Simulation summary

At the DD-r2SCAN level, Ta at an interstitial site (Ta<sub>i</sub>) in α-Al<sub>2</sub>O<sub>3</sub> (R-3c, No. 167) (overall spin moment 2 μB when the defect charge is -1, 1 μB when it is -2, metastable arrangement when it is -2) (remark: one charge is never the lowest (negative U); the spin is unsure; such barriers missed their lab check, and real ones can be far lower) shows a classical capture barrier from the configuration-coordinate curves (electron capture at charge -1) of 0.11 eV and a Marcus capture barrier (electron capture at charge -1) of 0.10 eV.
According to LAK on r2SCAN geometries, an O atom (bonded to 4 Zn; 3.98 Å from the defect) at interstitial H (charge -1; as a hydroxyl; nearest metals Zn at 2.4 Å, Zn at 2.5 Å, Zn at 2.5 Å, Zn at 2.8 Å and Zn at 3.1 Å) in amorphous GaZnO_x (Ga/Zn = 1/5) (remark: such values missed their lab check; a learned potential made the glass; it may ionize in a larger cell; metals trap two of the electrons, and in HSE06 such forms are almost never as stable as charge +1) has a quadrupole coupling C_Q of ¹⁷O of 1.50 MHz.
According to DFT (r2SCAN), an isolated 1.06 nm thick (110) slab of AuAl<sub>2</sub> (Fm-3m, No. 225) (conduction along [001] at 300 K, 5 atomic planes thick) (remark: not checked against measurements) has a ballistic conductance per width of 8.79 G₀/nm, a ballistic conductance per cross-sectional area of 0.642 ×10¹⁵ S/m², a ratio to the bulk's ballistic conductance per area of 0.875 and a ratio to the bulk's conductivity (at the same constant relaxation time) of 0.614.
At the r2SCAN+rVV10 level, the etch step (*NH)2(*O)SiF + HF(g) + H2O(g) → (*NH)2SiF2 + *OH + H2O(g) (HF breaking the Si-O back bond, with H2O as the proton's relay; NH in place of two of the site's O neighbours) on α-cristobalite SiO<sub>2</sub> cut along the (101) plane and hydroxylated to 4.9 Q³ Si–OH groups per nm² (in-plane cell area of 1.63 nm²) shows a length of the new Si-F bond in the product of 1.59 Å and a length of the new O-H bond in the product of 0.97 Å.
At the rev-vdW-DF2 level, AlH(CH3)2 adsorbed on Al/Ni-terminated NiAl(110) precovered with 1.2 iPr-amd per nm² (1.64 nm² cell, iPr-amd: N,N'-diisopropylacetamidinate) (remark: this method missed its lab check on clean surfaces; the clean surface's cell may differ in width) shows a change in adsorption energy from the clean surface (positive if weaker) of 0.05 eV.
At the DFT (r2SCAN) level, TaN (11-20) (P-6m2, No. 187) (WC-structured slab, 16.1 Å thick, cut with steps, 2.88 by 10.17 Å periodic cell, on one of the two faces, the N atom 0.01 Å below the topmost atom) (remark: r2SCAN probably overstates the clean faces' magnetism) shows a Bader charge of -1.69 e, a shortest N-Ta distance of 2.079 Å and an atomic magnetic moment of 0.02 μB.
According to r2SCAN+rVV10, a C atom (in C4H10O3P; bonded to 2 H and 2 C; one of 2 alike) of reacted BuPO3H2 (split into C4H10O3P (on Mo) and H (on O)) on p(2×1)-O/Mo(110) (0.5 ML, threefold hollow) (areal coverage of 0.55 per square nanometer) (remark: other products may be lower) has a bond length C-H of 1.10 Å, a bond length C-C of 1.52 Å and a height above the adsorbate-free surface's top heavy atom of 3.9 Å.
According to TASK on r2SCAN geometries, Sc-doped GaN (P63mc, 1.39% of Ga sites substituted, 6.1×10²⁰ cm⁻³) (neutral dopants in a periodic supercell, undoped r2SCAN lattice parameters, without SOC) (remark: not checked against measurements) has a shift of the valence band edge on doping (aligned at the host's cores) of -0.026 eV, a spectral weight kept by the valence band edge of 99 %, a share of the valence band edge on Sc of 0.4 %, a shift of the conduction band edge on doping (aligned at the host's cores) of 0.033 eV, a spectral weight kept by the conduction band edge of 99 % and a share of the conduction band edge on Sc of 0.2 %.
According to transition-state theory on RPBE with r2SCAN+rVV10's prefactor, S/Al(110) (single adatom) (remark: the same calculation in r2SCAN+rVV10 missed its lab check on barriers) has a rate per path of hopping in the easiest direction (25 °C) of 1.6e+06 s⁻¹, a rate per path of hopping in the easiest direction (100 °C) of 3e+07 s⁻¹, a rate per path of hopping in the easiest direction (250 °C) of 8.8e+08 s⁻¹ and a rate per path of hopping in the easiest direction (400 °C) of 5.7e+09 s⁻¹.
At the harmonic transition-state theory on optB88-vdW//rev-vdW-DF2 level, the dissociation of adsorbed MoOCl<sub>4</sub> into adsorbed MoCl<sub>4</sub> and O on the I-covered, Si-terminated Mo<sub>3</sub>Si(110) surface (5.2 I nm⁻²) (A = 1.35 nm²) (remark: the same calculation in rev-vdW-DF2 missed its lab check on clean surfaces' barriers; the layer rearranges into a higher form than its reference, and a lower one may exist; may be too fast, as any rise to the separated fragments isn't counted) shows a log10 of the forward rate constant in s⁻¹ (200 °C) of -3.5, a log10 of the forward rate constant in s⁻¹ (300 °C) of -0.8, a log10 of the forward rate constant in s⁻¹ (400 °C) of 1.0 and a log10 of the reaction probability per collision from the gas (300 °C, if the layer doesn't block it) of 0.0.
According to binary-encounter-Bethe (BEB) theory on Hartree-Fock orbitals with an ωB97M-V threshold, gaseous Cu(MeCp)2 (name: bis(methylcyclopentadienyl)copper) (remark: not checked against measurements; its ionization threshold is unsure) has a total electron-impact ionization cross section at 8 eV of 0.154 Å², a total electron-impact ionization cross section at 10 eV of 1.37 Å², a total electron-impact ionization cross section at 12 eV of 2.86 Å², a total electron-impact ionization cross section at 15 eV of 5.27 Å², a total electron-impact ionization cross section at 20 eV of 11.0 Å² and a total electron-impact ionization cross section at 30 eV of 19.5 Å².
According to hybrid DFT (HSE06), Al on Ga's site next to interstitial N in wurtzite GaN (P63mc) (in its lowest form at each charge) (remark: not checked against measurements) has a transition level above valence band (0/-1) of 2.40 eV, a pressure coefficient of the transition level's height above the valence band (0/-1) of 2 meV/GPa and a pressure coefficient of the transition level's depth below the conduction band (0/-1) of 36 meV/GPa.
According to optB88-vdW on rev-vdW-DF2 geometries, an ordered monolayer of the alcohol C10H5F17O (R-OH → RO* + ½ H2, R = 1H,1H,2H,2H-perfluorodecyl) on bare W(110) (2.36 molecules per nm², 1 per cell) (remark: not checked against measurements; noisy by about 0.05 eV) has a work function of the uncoated surface of 5.06 eV.
At the B3LYP-D4/C-PCM level, the second transition state of water attack on the SiCN model cluster Si(CH<sub>3</sub>)<sub>2</sub>(NH<sub>2</sub>)-NHSiH<sub>3</sub> in aqueous solution (Si–N cleavage pathway) (3 further explicit waters, in pure water, associative path; at this point: Si-N breaks and 2 H transfers) shows a Si-N distance (bond to the leaving group) of 1.975 Å and a magnitude of the imaginary frequency of 1034 cm-1.
According to PBEsol ΔSCF on r2SCAN geometries, a vacancy–Ga defect pair (V<sub>C</sub>–Ga<sub>Si</sub>) in 4H-SiC (4H polytype, charge +1, on the C site with 4 Si at 1.89 Å and the Si site with 4 C at 1.89 to 1.90 Å, atom: C with 3 Si at 1.85 to 1.88 Å and 1 Ga at 1.97 Å, 2.0 Å from the defect) (remark: such values missed their lab check) has a core-level C 1s binding-energy shift (relative to the same site in the perfect crystal) of 0.02 eV and a core-level C 1s binding-energy shift (relative to the mean over C's sites in the perfect crystal) of 0.05 eV.
According to HSE06 on r2SCAN geometries, an O atom (bonded to 3 In and 1 Zn; 3.07 Å from the defect) at an O vacancy holding one H (charge -1; as H on metal; the missing O was bonded to 1 In, 1 Ga and 2 Zn; nearest metals Zn at 1.6 Å, Ga at 1.7 Å, Zn at 2.0 Å, In at 2.6 Å and Zn at 3.2 Å) in non-crystalline In–Ga–Zn oxide with [In]:[Ga]:[Zn] = 4:2:3 (remark: such values missed their lab check; a learned potential made the glass; it may ionize in a larger cell; metals trap two of the electrons, and in HSE06 such forms are almost never as stable as charge +1) has a quadrupole coupling C_Q of ¹⁷O of 2.69 MHz.